Computed values

Crystal & Space group & Theory & CBM effective mass [m_e] \\
\hline
AgAuZnSiSe4 & I-4, #82 & HISS+SOC & 0.14 \\
K2In2Si3GeO12 & P1, #1 & GGA-PBEsol & 0.40 \\
CaScLiS3 & C2/m, #12 & r²SCAN+rVV10 & 0.49 \\
KNa3Pt2H4 & P-4m2, #115 & DFT-LDA & 0.32 \\